MACE-MPA-0 (machine-learned potential) predicts that AuAgV<sub>10</sub> (C2/m, no. 12) has a volume of 14.1 Å³/atom.

PET-OMat-S (machine-learned potential) gives Nb<sub>2</sub>HfCN<sub>2</sub> (Immm, no. 71) a volume of 11.5 Å³/atom.

MACE-MPA-0 (machine-learned potential) predicts that AgAu<sub>5</sub> (P4/mmm, no. 123) has a volume of 18.0 Å³/atom.

BEEF-vdW predicts that Ir<sub>7</sub>Fe (Fm-3m, no. 225) (at 20 GPa) (remark: not the ground state) has a volume of 13.6 Å³/atom.